Computed values

Calculations on 2H-WSe2 (P63/mmc) with Ti on 12.5% of the W sites (2.0×10²¹ cm⁻³) (bulk layered crystal, periodic array of neutral dopants, at the undoped r2SCAN+rVV10 lattice, no spin-orbit coupling) with HSE06 on r2SCAN+rVV10 geometries (remark: not checked against measurements) yield an energy of the conduction valley at 0.25 of the way from K to H relative to the band edge (undoped host) of 0.259 eV, a change on doping in the energy of the conduction valley at 0.25 of the way from K to H relative to the band edge of 0.000 eV and a depth of the valence valley at K below the valence band edge (undoped host) of 0.192 eV.
With r2SCAN on HSE06 geometries, we obtain for Al(Si)–C(Si) in 3C-carborundum (F4̄3m, No. 216) (3C polytype, charge 0, spin 1/2, about Cs symmetry, nucleus: Si with 4 C at 1.88 to 1.93 Å, 3.31 Å from the atom with the most spin, mean of 2 alike) (remark: the isotropic part lacks core polarization) an isotropic ²⁹Si hyperfine coupling a of 5.74 MHz and an axial ²⁹Si hyperfine coupling b (A∥ = a + 2b) of -0.25 MHz.